Computed values

PBEsol+D3 predicts that the (11-20) surface of InGaAsSb (R3m) (8.8 Å film) (remark: doubtful: it includes the strain energy of another functional's geometry) has a surface formation energy of 0.56 J/m².